Simulation summary

## Hf0.75Zr0.25O2 in the polar orthorhombic phase (space group Pca2_1, No. 29) with uncompensated V_O on 6.25% of O sites, zero stress, one Hf24Zr8O60 special quasirandom structure (SQS)
r2SCAN+rVV10 results
remark: not checked against measurements
mean static dielectric constant at fixed strain: 22.9
mean electronic dielectric constant: 5.79
static dielectric constant for E ∥ a (long axis), clamped cell: 20.1
b-axis static k value at fixed strain: 24.6
static dielectric constant along the polar c axis at fixed strain: 24.0

## polar orthorhombic (Pca21) Hf0.5Zr0.5O2 with Sb on 12.5% of the cation sites and compensating vacancies on 3.12% of the O sites, zero stress, one Hf14Zr14Sb4O62 special quasirandom structure (SQS)
LDA results
mean static dielectric constant at fixed strain: 26.1
static dielectric constant for E ∥ a (long axis), clamped cell: 22.7
b-axis static k value at fixed strain: 27.5
static dielectric constant along the polar c axis at fixed strain: 28.1